Task: estimate the PBE+D3(BJ) result for an isolated sheet of BiSbS<sub>3</sub> (R3m, No. 160) (2-layer slab).
Answer: mean distance to the nearest neighbour 2.735 Å, height between the outermost atoms 15.72 Å and mean spacing of the layers 9.153 Å

Task: estimate the PBEsol result for a (010)-oriented surface of Ta<sub>2</sub>O<sub>5</sub> (tantalum pentoxide) (Cmmm, No. 65) (thickness t = 19.5 Å).
Answer: mean distance to the nearest neighbour 1.932 Å, distance between the film's outermost nuclei 17.52 Å and shortest distance between two atoms 1.881 Å

Task: estimate the PBEsol result for a (110)-oriented surface of MgIn (P4/mmm, No. 123) (thickness t = 13.7 Å).
Answer: mean distance to the nearest neighbour 3.147 Å, distance between the film's outermost nuclei 11.60 Å and shortest distance between two atoms 3.147 Å

Task: estimate the PBEsol result for the (110) surface of BaHg (Pm-3m) (11.6 Å film).
Answer: mean distance to the nearest neighbour 3.415 Å, distance between the film's outermost nuclei 8.814 Å and shortest distance between two atoms 3.400 Å

Q: What does PBEsol give for a (110)-oriented surface of Pd (palladium) (thickness t = 16.4 Å)?
A: The mean distance to the nearest neighbour is 2.703 Å, the distance between the film's outermost nuclei is 14.90 Å and the shortest distance between two atoms is 2.668 Å.

Task: estimate the LDA result for the (11-20) surface of Ge3C (R3m) (7.1 Å film).
Answer: mean distance to the nearest neighbour 2.071 Å, distance between the film's outermost nuclei 6.770 Å and shortest distance between two atoms 1.908 Å

Q: What does PBE give for a (11-20)-oriented surface of NaSbSSe (R3m, No. 160) (thickness t = 6.1 Å)?
A: The mean distance to the nearest neighbour is 2.595 Å, the distance between the film's outermost nuclei is 4.095 Å and the shortest distance between two atoms is 2.343 Å.

Task: estimate the LDA result for a (001)-oriented surface of CoNiSi<sub>4</sub> (C2/m, No. 12) (thickness t = 12.8 Å).
Answer: mean distance to the nearest neighbour 2.268 Å, distance between the film's outermost nuclei 11.80 Å and shortest distance between two atoms 2.231 Å

Q: What does r2SCAN give for a (001)-oriented surface of rock-salt thorium mononitride (thickness t = 10.2 Å)?
A: The mean distance to the nearest neighbour is 2.399 Å, the distance between the film's outermost nuclei is 7.619 Å and the shortest distance between two atoms is 2.303 Å.

Task: estimate the PBEsol result for a (010)-oriented surface of ordered Zr<sub>0.5</sub>Ti<sub>0.5</sub>N (C2/m, No. 12) (thickness t = 9.3 Å).
Answer: mean distance to the nearest neighbour 2.076 Å, distance between the film's outermost nuclei 7.667 Å and shortest distance between two atoms 1.974 Å

Q: What does PBEsol give for a (10-10)-oriented surface of Al<sub>2</sub>Cu (P-3m1, No. 164) (thickness t = 12.3 Å)?
A: The mean distance to the nearest neighbour is 2.485 Å, the distance between the film's outermost nuclei is 11.02 Å and the shortest distance between two atoms is 2.453 Å.

Task: estimate the PBEsol result for a film, in (0001) orientation, of Sb (antimony) (~15 Å thick, outermost Sb replaced by Sn).
Answer: mean distance to the nearest neighbour 2.924 Å, height between the outermost atoms 12.80 Å and distance from a replaced site to the nearest atom of the rest of the film 2.900 Å

Q: What does PBEsol give for a (100)-oriented surface of SrSnP (P4/nmm, No. 129) (thickness t = 10.8 Å)?
A: The mean distance to the nearest neighbour is 2.632 Å, the distance between the film's outermost nuclei is 8.604 Å and the shortest distance between two atoms is 2.412 Å.

Task: estimate the PBEsol result for a sheet of MgSn2Ge3O6.
Answer: mean distance to the nearest neighbour 2.053 Å, height between the outermost atoms 2.202 Å, lattice constant a 5.245 Å, lattice constant b 15.66 Å, mean distance from Sn to its 4 nearest neighbours 2.225 Å and mean distance from Ge to its 4 nearest neighbours 2.075 Å

Q: What does PBEsol give for a (100)-oriented surface of Sc<sub>2</sub>InN<sub>3</sub> (C2/m, No. 12) (thickness t = 9.6 Å)?
A: The mean distance to the nearest neighbour is 2.168 Å, the distance between the film's outermost nuclei is 7.773 Å and the shortest distance between two atoms is 2.063 Å.

Q: What does PBEsol give for a (010)-oriented surface of ordered PdGe<sub>0.5</sub>Si<sub>0.5</sub> (P2<sub>1</sub>/m, No. 11) (thickness t = 7.0 Å)?
A: The mean distance to the nearest neighbour is 2.397 Å, the distance between the film's outermost nuclei is 5.315 Å and the shortest distance between two atoms is 2.345 Å.